Q: What does HSE06 give for RbMgSbI6 in P312?
A: The computed smallest direct gap is 3.192 eV.